niobium dioxychloride (NbO$_2$Cl) (Pnma, orthorhombic)
functional: r2SCAN+rVV10
net spin moment: 0.00 Bohr magnetons per atom

GdMn$_2$B$_6$ (Immm, orthorhombic)
functional: r2SCAN
net spin moment: 0.00 Bohr magnetons per atom

BaPtGe$_3$ (I4mm, tetragonal)
functional: r2SCAN
net spin moment: 0.00 Bohr magnetons per atom

Ga$_3$SbO$_7$ (R-3c, rhombohedral)
functional: r2SCAN
net spin moment: 0.00 Bohr magnetons per atom